{"compound": "the reaction Rh(CH3C(O)CHC(CH2)O)(C2H4)2* → Rh(C2H4)2* + CH3C(O)CHC(CH2)O* on Rh(211)", "method": "rev-vdW-DF2", "length of the breaking Rh-O bond in the transition state [Å]": 3.17, "modulus of the imaginary harmonic frequency of the transition structure on a rigid slab [cm-1]": 46, "Bader charge on the adsorbate in the transition state (net) [e]": -0.80, "ΔZPE‡ (forward) [eV]": -0.02}